Within r²SCAN + spin-orbit coupling, SnAc2I2 [R-3m] is found to have a SOC-induced valence-band spin splitting of 0.00 meV, a linear spin-splitting coefficient for holes of 0.00 eV Å, a CB spin splitting of 0.00 meV and a conduction-band spin-splitting coefficient α of 0.00 eV Å.